crystal & symmetry & case & method & remark & result \\
\hline
Na5HCl2F2 & C2/m, No. 12 & - & r2SCAN & - & mean bond length at the F site for 6-fold coordination 2.433 Å; mean bond length at the Cl site for 6-fold coordination 2.686 Å \\
CuHgInTe3 & Cm & (010) surface, 6.7 Å film & r2SCAN & - & calculated E_gap 0.9 eV \\
RbCaCl3 & P4/mbm & (101) surface, 8.7 Å film & HSE06 & - & electron affinity χ 1.9 eV \\
ordered Ga1.5Al0.5Se0.5Te2.5 & Cm, No. 8 & (010)-oriented surface, 4.1 Å film & r2SCAN & - & calculated minimum direct band gap 1.858 eV \\
Mg2ScZn & I4/mmm & (100) surface, 9.0 Å film & LDA & - & work function φ 3.8 eV \\
delta-lithium aluminate & - & (110)-oriented surface, 6.9 Å film & LDA & - & ionization potential 5.8 eV \\
Ca2MgPt4Si3 & P-4m2, No. 115 & neutral Si-on-Pt antisite (Si_Pt) (site 2 of 3), 30-atom cell, from the pure elements & r2SCAN+rVV10 & doubtful: it includes the strain energy of another functional's geometry & formation energy E_f 1.7 eV \\
GeTe3 & P4/mmm, No. 123 & - & r2SCAN & - & unit cell dimension a 4.388 Å; unit-cell parameter c 6.207 Å; ρ_calc 6.328 g/cm³; mean nearest-neighbour distance 3.103 Å; mean bond length at the Ge site for 6-fold coordination 3.103 Å \\
Sc2ZrN2 & R-3m, No. 166 & - & PET-OMat-S (machine-learned potential) & - & volume per atom 15 Å³ per atom \\
HfPd2Au & P4/mmm, No. 123 & (110)-oriented surface, 4.8 Å film & HSE12s & - & work function φ 4.4 eV \\
RbKCdO2 & I4mm, No. 107 & - & PBEsol & - & Debye temperature Θ_D from the average sound velocity 212.7 K \\
ordered Sn0.5Ge0.5Te & Fdd2, No. 43 & (100)-oriented surface, 19.4 Å film & LDA & doubtful: it includes the strain energy of another functional's geometry & surface energy 0.5 J m-2 \\